At the GGA-PBEsol level, ordered HgSe₀.₂Te₀.₈ (I-4m2) (remark: without LO-TO splitting) shows a highest-frequency Γ mode without LO–TO splitting of 148 cm⁻¹.
According to HSE, MgCu5 (P6/mmm) (remark: without LO-TO splitting) has a highest-frequency Γ mode without LO–TO splitting of 297 cm⁻¹.
At the GGA-PBEsol level, CuBS₂ (I-42d) (+1% strain applied along the [110] axis) (remark: without LO-TO splitting) shows a highest-frequency Γ mode without LO–TO splitting of 661 cm⁻¹.
At the GGA-PBEsol level, Ca₄N₂ClI (R-3m) (remark: without LO-TO splitting) shows a highest-frequency Γ mode without LO–TO splitting of 484 cm⁻¹.
At the PET-OMAD-S (machine-learned potential) level, Cu₂CaGeS₄ (I-42m) (remark: without LO-TO splitting) shows a highest-frequency Γ mode without LO–TO splitting of 387 cm⁻¹.
According to r²SCAN, Ba₆MgZnO₈ (R32) (remark: without LO-TO splitting) has a highest-frequency Γ mode without LO–TO splitting of 649 cm⁻¹.
According to r²SCAN, In₃GaP₂Sb₂ (C2) ((100) in-plane biaxial strain of +2%) (remark: without LO-TO splitting) has a highest-frequency Γ mode without LO–TO splitting of 322 cm⁻¹.
At the MACE-MPA-0 (machine-learned potential) level, Ru3Sb2 (P-3m1) (remark: without LO-TO splitting) shows a highest-frequency Γ mode without LO–TO splitting of 230 cm⁻¹.
According to PET-MAD-S 1.6 (machine-learned potential), AuCuIn₄ (P4/mmm) ((110) in-plane biaxial strain of +0.5%) (remark: without LO-TO splitting) has a highest-frequency Γ mode without LO–TO splitting of 152 cm⁻¹.
At the rVV10 level, CuAgAl₂C₂O₂Cl₈ (P1) (+1.5% strain applied along the [010] axis) (remark: without LO-TO splitting) shows a highest-frequency Γ mode without LO–TO splitting of 2109 cm⁻¹.
According to GGA-PBEsol, PbCd₂SeTe₂ (Cm) (-1.5% strain applied along the [010] axis) (remark: without LO-TO splitting) has a highest-frequency Γ mode without LO–TO splitting of 182 cm⁻¹.
According to GGA-PBEsol, MgBiO3 (R-3) (+2% biaxial strain in the (10-10) plane) (remark: without LO-TO splitting) has a highest-frequency Γ mode without LO–TO splitting of 518 cm⁻¹.
According to SevenNet-l3i5 (machine-learned potential), W₂Si (I4/mcm) (remark: without LO-TO splitting) has a highest-frequency Γ mode without LO–TO splitting of 486 cm⁻¹.
At the HSE level, BaSr₃H₄P₄ (Imm2) (remark: without LO-TO splitting) shows a highest-frequency Γ mode without LO–TO splitting of 2436 cm⁻¹.
According to r²SCAN, Ti₂CuAg₃ (P-6m2) ((11-20) in-plane biaxial strain of -0.75%) (remark: without LO-TO splitting) has a highest-frequency Γ mode without LO–TO splitting of 231 cm⁻¹.
According to GGA-PBEsol, TaWRu4Pt2 (C2/m) (remark: without LO-TO splitting) has a highest-frequency Γ mode without LO–TO splitting of 256 cm⁻¹.